1. GaSF, substitutional germanium impurity at the gallium site (GeGa) in a sheet, 1 out of 12: GGA-PBEsol total spin moment per cell 1 μB, maximum local spin moment 0.165 μB
2. (11-20)-oriented CaLaAsSe surface (R3m), d_slab = 8.6 Å: r2SCAN meta-GGA electron affinity χ 2.8 eV
3. (11-20)-oriented In2AlNAs2 surface (P3m1), d_slab = 7.9 Å: HSE06 hybrid DFT VBM depth below vacuum 5.5 eV
4. BaNiSb (P213): PBEsol+DMFT maximum long-time d-shell magnetic moment in the paramagnetic phase 0.110 μB, largest instantaneous d-shell magnetic moment 0.930 μB, m*/m_band 1.312
5. (100)-oriented Nb2Au surface (P4/nmm), d_slab = 6.7 Å: r2SCAN+rVV10 near-Fermi-level density of states (DOS, window half-width ≈ 0.2 eV) 1.009 states/eV per atom
6. SrIr2Ge2 (I4/mmm), substitutional ruthenium impurity at the iridium site (RuIr), 1 out of 10: GGA-PBEsol energy of substitution 0.2 eV
7. La9AlSn2 (P4/mmm), As substituting for Sn, 1 in 4: r2SCAN+SOC near-Fermi-level density of states (DOS, window half-width ≈ 0.4 eV) 1.134 states/eV per atom
8. (001)-oriented Ir2Pt surface (Cmcm), d_slab = 9.6 Å: HLE17 near-Fermi-level density of states (DOS, window half-width ≈ 0.2 eV) 1.585 states/eV per atom
9. TaW2 (P63/mmc): BLYP (remark: doubtful: it includes the strain energy of another functional's geometry) heat of formation 0.1 eV/atom
10. (100)-oriented CaAl2Se4 surface (I422), d_slab = 11.2 Å: HSE06 hybrid DFT VBM depth below vacuum 6.8 eV
11. Ca2SF2 (P-3m1): DFT-LDA theoretical band gap 3.3 eV
12. (110)-oriented W3Ag2 surface (C2/m), d_slab = 8.4 Å: GGA-PBEsol (remark: doubtful: the cells may differ in a second way, such as a distortion that only some of them made, so their differences needn't come from the stated change) specific surface energy 2.3 J/m^2
13. (110)-oriented La3CuO6 surface (P2/m), d_slab = 9.5 Å: DFT-LDA (remark: doubtful: it includes the strain energy of another functional's geometry) specific surface energy 0.9 J/m^2
14. TaWMoP3 (R3), substitutional vanadium impurity at the tantalum site, 1 out of 4: GGA-PBEsol near-Fermi-level density of states (DOS, window half-width ≈ 0.4 eV) 0.452 states/eV per atom
15. Nb (Im-3m), Gd substituting for Nb, 1 in 32: r2SCAN meta-GGA near-Fermi-level density of states (DOS, window half-width ≈ 0.4 eV) 1.371 states/eV per atom, spin polarisation in the vicinity of the Fermi level 0.36 %, total spin moment per cell 8.436 μB, maximum local spin moment 7.299 μB
16. (100)-oriented TiNbO4 surface (Pmma), d_slab = 3.9 Å: N12 near-Fermi-level density of states (DOS, window half-width ≈ 0.2 eV) 0.456 states/eV per atom, spin polarisation in the vicinity of the Fermi level 10.66 %, maximum local spin moment 0.478 μB
17. Hf2TiSi2 (P4/mbm): GGA-PBEsol stiffness matrix element C33 224.4 GPa, stiffness matrix element C44 136.3 GPa, Poisson's ratio (Hill) 0.221, vL (polycrystal) 5.681 km s⁻¹, vt (polycrystal) 3.402 km s⁻¹, θD^el 437.7 K
18. Pb5HgTe6 (C2/m), Br substituting for Te (site 1 of 2), 1 in 24: PET-MAD-S 1.6 (machine-learned potential) energy of substitution -1.1 eV
19. SrHgO2, (11-20) slab, ~12 Å thick: HSE06 hybrid DFT theoretical band gap 3.6 eV
20. ZrMoSe4, atomically thin sheet: DFT-LDA electron affinity χ 6.0 eV
21. HfZrSSe3 (Cm), atomically thin sheet, 3 layers thick: r2SCAN+rVV10 (remark: doubtful) VBM depth below vacuum 6.1 eV
22. Mg4Au3Ga (P4/mmm): HSE06 hybrid DFT near-Fermi-level density of states (DOS, window half-width ≈ 0.4 eV) 0.270 states/eV per atom
23. (110)-oriented TaPt surface (Pmma), d_slab = 8.7 Å: HSE06 hybrid DFT theoretical band gap 0.0 eV [experiment: bulk TaPt (phase not stated): band gap = 0 eV (a metal, no gap)]
24. ScHf2ZrN4 (P2/m), neutral vacancy on the nitrogen sublattice (VN) (next to 3 Hf, 1 Sc and 2 Zr), cell size N_atoms = 32: r2SCAN meta-GGA average outward displacement of the defect's nearest neighbors 0.049 Å, largest displacement magnitude among host-lattice atoms 0.080 Å